- ZnCuTe₂ (space group I4̄2d, No. 122): r²SCAN+rVV10 density of states at the Fermi level 0.63 per eV per atom
- Ca3Au7Si2 (space group P2/m): DFT-r2SCAN density of states at the Fermi level 0.32 per eV per atom
- RhRuMgCe (space group Pmmm, No. 47): DFT-r2SCAN density of states at the Fermi level 0.47 per eV per atom
- Al₅Ga₆Y (space group Cmmm, No. 65): DFT-r2SCAN density of states at the Fermi level 0.40 per eV per atom
- Sc₂Ag₅Cl₁₂ (space group C2/m, No. 12): r²SCAN+rVV10 density of states at the Fermi level 0.086 per eV per atom
- V5(PO4)2(P2O7)2 (space group P21/c): r²SCAN+U density of states at the Fermi level 0.26 per eV per atom
- PtAg5Au4 (space group P4/mmm): DFT-r2SCAN density of states at the Fermi level 0.28 per eV per atom
- Co₂MgY₆ (space group Immm, No. 71): DFT-r2SCAN density of states at the Fermi level 1.04 per eV per atom
- Al₄Mo₂Yb (space group I4/mmm, No. 139): DFT-r2SCAN density of states at the Fermi level 0.99 per eV per atom
- BaMg5Zn2 (space group Immm): DFT-r2SCAN density of states at the Fermi level 0.48 per eV per atom
- CoVHf (space group Amm2, No. 38): DFT-r2SCAN density of states at the Fermi level 0.71 per eV per atom
- Au₁₅Pt (space group P6̄m2, No. 187): DFT-r2SCAN density of states at the Fermi level 0.34 per eV per atom
- Ga₅ZnSc (space group P4/mmm, No. 123): DFT-r2SCAN density of states at the Fermi level 0.26 per eV per atom
- La4SnTe2S (space group Imma): r²SCAN+rVV10 density of states at the Fermi level 0.45 per eV per atom
- CuNi₂Y₂ (space group C2/c, No. 15): DFT-r2SCAN density of states at the Fermi level 0.69 per eV per atom
- Rh₄ZrSc₃ (space group R3̄m, No. 166): DFT-r2SCAN density of states at the Fermi level 0.66 per eV per atom
- InNbRh₂ (space group I4/mmm, No. 139): DFT-r2SCAN density of states at the Fermi level 0.50 per eV per atom
- La₅CTe₄ (space group I4, No. 79): r²SCAN+rVV10 density of states at the Fermi level 0.63 per eV per atom
- Ca2MgPt2Ge3 (space group Cm): DFT-r2SCAN density of states at the Fermi level 0.33 per eV per atom
- Pt₆MnW (space group P4/mmm, No. 123): DFT-r2SCAN density of states at the Fermi level 0.51 per eV per atom
- HgTl₃Se₂ (space group C2/m, No. 12): r²SCAN+rVV10 density of states at the Fermi level 0.28 per eV per atom
- SrN₂ (strontium pernitride) (space group I4/mmm, No. 139): DFT-r2SCAN density of states at the Fermi level 0.038 per eV per atom
- InAg₃Mg₂La₃ (space group Amm2, No. 38): DFT-r2SCAN density of states at the Fermi level 0.90 per eV per atom
- VTa₃B₈ (space group P6/mmm, No. 191): DFT-r2SCAN density of states at the Fermi level 0.34 per eV per atom